tetragonal ZrTi2N3 in I4/mmm, -2% (001) biaxial strain by PBEsol → lattice constant a 3.016 Å, lattice constant c 13.12 Å, density 6.371 g/cm³, mean distance to the nearest neighbour 2.082 Å, shortest distance from Zr to its first shell of neighbours 2.133 Å, longest distance from Zr to its first shell of neighbours 2.227 Å
In3AlP3As in Amm2 by PET-OMat-S (machine-learned potential) → formation energy -0.05 eV per atom
Hf3Ta in Pmm2 by MACE-MPA-0 (machine-learned potential) → volume 21.3 Å³ per atom
rhombohedral ordered Cd0.5Zn0.5GeO3 in R3 by HSE06@PBE → calculated smallest direct gap 3.728 eV
NbW2Mo in C2/m, C2/m order with 67% unlike pairs by PBE → calculated band gap 0.00 eV
tetragonal Nd2ZnTiO6 in P4/mmm, at 15 GPa by PBEsol → lattice constant a 3.764 Å, lattice constant c 7.672 Å, density 7.604 g/cm³, mean distance to the nearest neighbour 2.016 Å, shortest distance from Zn to its first shell of neighbours 1.882 Å, longest distance from Zn to its first shell of neighbours 1.974 Å
bcc molybdenum by PBEsol → elastic constant C44 105.9 GPa, Poisson's ratio (Hill average) 0.306, longitudinal speed of sound in a polycrystal 6.562 km/s, transverse speed of sound in a polycrystal 3.468 km/s, elastic Debye temperature 464.3 K [measured: C44 = 109 GPa (bcc, single crystal, 300 K), Poisson's ratio = 0.32 (isotropic), longitudinal speed of sound = 6.45 km/s (ultrasonic), transverse speed of sound = 3350 m/s (298 K), Debye temperature = 380 K (bcc, 298 K)]
germanium monosulfide, two-dimensional crystal, uniaxial ε = -1.5% along the shortest lattice translation by PBE (remark: without LO-TO splitting) → highest zone-center phonon frequency 337 cm⁻¹